{"compound": "Ru", "space_group": "P63/mmc", "system": "jump of one solute Nb atom into a neighboring Ru vacancy, 2.7 Å jump with fractional vector 1, 1, 0", "method": "LAK + a wind-force scattering model", "remark": "the same calculation in r2SCAN missed its lab check; its sign is often wrong in transition metals", "electron-wind coefficient K, the wind's effective charge times the resistivity (negative if pushed along the electron flow) (current along the jump) [μΩ cm]": 119}